DFT results

## reaction Rh(C2H4)2(acac)* → Rh(C2H4)2* + acac* on Rh(211) precovered with 7.3 CO per nm², 1.78 nm² cell, acac: acetylacetonate
rev-vdW-DF2 results
remark: the barrier may be far too high, as the path may not begin at the reactant's lowest pose; a lower path may have been missed
length of the breaking Rh-O bond in the transition state: 2.61 Å
magnitude of the imaginary frequency at the transition state in the rigid-slab approximation: 67 cm⁻¹
net adsorbate charge at the transition state from Bader analysis: 0.18 e
ZPE difference between transition state and initial state: -0.05 eV